Calculated properties

According to r²SCAN, an In atom (with a share of the trapped electrons; neighbours O at 2.08, 2.20, 2.25 and 2.32 Å; nearest metal In at 2.74 Å; 4.47 Å from the defect) at interstitial H (charge -1; as a hydroxyl; nearest metals Zn at 2.5 Å, In at 2.7 Å, In at 2.7 Å, Zn at 3.1 Å and In at 3.3 Å) in low-density non-crystalline InGaZnO<sub>4</sub> (mass density 5.24 g/cm³) (remark: not checked against measurements; a learned potential made the glass; it may ionize in a larger cell; metals trap two of the electrons, and in HSE06 such forms are almost never as stable as charge +1; includes a lasting rearrangement of the glass; without the cell's charged background, about 0.2 eV higher per unit of positive charge; with the core hole its sign may differ) has an initial-state In 1s binding-energy shift (relative to its element's mean in the defect-free film) of -0.18 eV and an initial-state In 1s binding-energy shift (relative to the same atom without the defect) of 0.16 eV.